Ta7Mo (P-1), neutral Ta-on-Mo antisite, Ta-rich limit, 32-atom supercell by PET-MAD-S 1.6 (machine-learned potential) => E_form 0.00 eV
CsAuSe2S (001) surface (C2/c), 14.1 Å thick film by MS0 => conduction band minimum below the vacuum level 3.02 eV